Task: estimate the RPBE result for the (10-11) surface of TmZnAlGe2 in P3m1.
Answer: E_ad of H using RPBE -0.039 eV, energy of adsorption of CO (GGA-RPBE) -0.47 eV and RPBE adsorption energy difference ΔE_H − ΔE_CO 0.43 eV